{"formula": "SnSe₂ (0001) on top of Ba₃V₂O₈ (0001)", "xc": "r²SCAN+rVV10 with HSE06 band edges", "band offset VBM(SnSe₂) − VBM(Ba₃V₂O₈) [eV]": -0.181, "band offset CBM(SnSe₂) − CBM(Ba₃V₂O₈) [eV]": -4.25}
{"formula": "HfMo₂ (100) grown on Al (100)", "xc": "r²SCAN+rVV10", "work of separation [J/m²]": 4.15, "shortest interatomic distance across the interface [angstrom]": 2.57, "junction contact potential [eV]": -0.527}
{"formula": "MoO₃ (100) grown on Sr₂GeSe₄ (100)", "xc": "r²SCAN+rVV10", "work of separation [J/m²]": 0.593, "shortest interatomic distance across the interface [angstrom]": 2.52, "interfacial dipole shift [eV]": 3.41}
{"formula": "Pm-3m BaZrO3(110) on P4mm PbTiO3(100)", "xc": "r²SCAN+rVV10 with HSE06 band edges", "band offset VBM(BaZrO₃) − VBM(PbTiO₃) [eV]": -0.684, "band offset CBM(BaZrO₃) − CBM(PbTiO₃) [eV]": 1.14}
{"formula": "Ag alloyed with Cl (T = 500 K)", "xc": "r2SCAN meta-GGA", "grain boundary segregation free energy [eV]": -0.496, "solute segregation energy at the strongest trapping site [eV]": -0.677, "excess volume per solute atom [Å^3]": 6.50}
{"formula": "LaOBr on HfS2", "xc": "r²SCAN+rVV10 with HSE06 band edges", "remark": "this method failed a lab check: barrier for holes", "band offset VBM(HfS₂) − VBM(LaOBr) [eV]": 1.02}
{"formula": "Co₂B (110)/BiF₃ (010)", "xc": "r²SCAN+rVV10 with HSE06 band edges", "remark": "this method failed a lab check: a barrier's change between two metals on one substrate", "barrier height Φ_Bp [eV]": 4.25}
{"formula": "V₂AlC (0001)/KBr (100)", "xc": "r²SCAN+rVV10 with HSE06 band edges", "remark": "this method failed a lab check: a barrier's change between two metals on one substrate", "barrier height Φ_Bn [eV]": 0.543, "barrier height Φ_Bp [eV]": 4.97}